Simulation summary

PBEsol at r2SCAN's lattice gives the In_Ga–F_i pair in wurtzite GaN (charge -1, Cs symmetry, local vibrational mode: the 2nd highest of 7 found about its light atoms, mostly of atoms other than the defect's F) (remark: further local modes may be missing) a harmonic wavenumber of 798 1/cm.
r2SCAN+rVV10 gives a gain peak (mostly the O-H stretch of weakly hydrogen-bonded OH bonded to two Zn) in the infrared difference spectrum (after less before, reacting groups only, field normal to the surface, 20 cm-1 line width) of the step O-AlCl2* + H2O → O-AlCl(OH)* + HCl (earlier: AlCl3 monomer binds at O-H and loses Cl as HCl) on amorphous InGaZnO4 with 6.9 OH per nm² (1.2 nm² cell) (remark: such values missed their lab check in r2SCAN+rVV10; one small patch, and a learned potential made the glass; noisy force constants; the product may have lower forms) a harmonic wavenumber of 3733 1/cm.
r2SCAN+rVV10 predicts that the band of the Si-O stretch of OH bonded to Mg and Si (3 modes per cell) at the reacting site after the step Mg-O-H* + HfCl4 → Mg-O-HfCl3* + HCl (earlier: MgCp2 binds at O-H and loses Cp as CpH, then H2O replaces the grafted group's Cp with OH, releasing CpH) on α-cristobalite SiO2(101) with 4.9 single silanols per nm² (1.6 nm² cell) (remark: such values missed their lab check in r2SCAN+rVV10; the product may have lower forms) has an intensity-weighted band center in the harmonic approximation of 893 1/cm and a harmonic vibrational frequency upon H-to-D isotopic substitution of 854 1/cm.
rev-vdW-DF2 gives the band of the antisymmetric Mo-O stretch of O bonded to three Mo and Si (the lower in wavenumber of 2 such; one mode per cell) at the reacting site after the step SiMe3(NMe2) → SiMe3* + NMe2* on O/Mo(110) (2×1), 0.5 ML in threefold hollow sites (lateral cell size 1.1 nm²) (remark: such values missed their lab check in r2SCAN+rVV10; the product may have lower forms) a harmonic wavenumber of 357 1/cm.
RPBE at r2SCAN's lattice gives the N_O–Si_Y pair in cubic O3Y2 (charge +1, C1 symmetry, local vibrational mode: the 3rd highest of 5, shared by the defect's Si and N) (remark: its lab check passed, but had no case like this) a harmonic wavenumber of 730 1/cm.
DFT (r2SCAN) predicts that the Be_In–P_In pair in zinc blende InP in F-43m (charge -1, Cs symmetry, local vibrational mode: the 4th highest of 13 found about its light atoms) (remark: further local modes may be missing; the cell may be too small; may lie within the host's longitudinal optical band) has a harmonic wavenumber of 353 1/cm.
DFT (PBEsol) gives the band of the bend of OH bonded to two Hf (the lower in wavenumber of 2 such; one mode per cell) at the reacting site before the step O-H* + AlMe3 → O-AlMe2* + CH4 on hydroxylated m-HfO2(-111) with 2.3 terminal and 2.3 bridging OH groups per nm² (lateral cell size 1.3 nm²) (remark: such values missed their lab check in r2SCAN+rVV10) a harmonic wavenumber of 1022 1/cm.
r2SCAN+rVV10 predicts that the band of the rock of CH2 bonded to C and Zn (one mode per cell) at the reacting site before the step ZnEt* → Zn* + Et* (earlier: ZnEt2 dissociates at its bond to Et) on bare Ru(0001) (1.0 nm² cell) (remark: such values missed their lab check in r2SCAN+rVV10) has a harmonic wavenumber of 599 1/cm and a harmonic vibrational frequency upon H-to-D isotopic substitution of 452 1/cm.
RPBE at r2SCAN's lattice predicts that Cl on O's site next to interstitial H in monoclinic ZrO2 in P21/c (charge -1, at a 3-fold site of O, C1 symmetry, local vibrational mode: the 2nd highest of 3) has a harmonic vibrational frequency (72-site supercell, single k-point) of 1166 1/cm.
DFT (PBEsol) predicts that the band of the Si-H stretch of SiH bonded to two Cl and Si (one mode per cell) at the reacting site after the step SiHCl3(g) → SiHCl2* + Cl* (at two neighbouring top atoms (bare Si and bare Si)) on otherwise hydrogen-terminated Si(111) surface (lateral cell size 1.2 nm²) (remark: the product may have lower forms) has a harmonic wavenumber of 2146 1/cm.
HSE06-D3(BJ) predicts that the band of the antisymmetric Al-O stretch of O bonded to three Al and Mo (the higher in wavenumber of 2 such; one mode per cell) at the reacting site after the step MoF6 → MoF5* + F* on bare (0001) surface of α-Al2O3 (lateral cell size 1.4 nm²) (remark: such values missed their lab check in r2SCAN+rVV10; the product may have lower forms) has a harmonic wavenumber of 778 1/cm.
rev-vdW-DF2 gives the band of the N-H stretch of weakly hydrogen-bonded NH bonded to two Si (one mode per cell) at the reacting site after the step Ru(chd)(CO)3 → Ru(chd)(CO)2* + CO (chd = 1,3-cyclohexadiene) on β-phase Si3N4 (0001) surface with areal densities of 6.0 NH2/nm² and 6.0 NH/nm² (lateral cell size 1.5 nm²) (remark: such values missed their lab check in r2SCAN+rVV10; the product may have lower forms) a harmonic wavenumber of 3346 1/cm.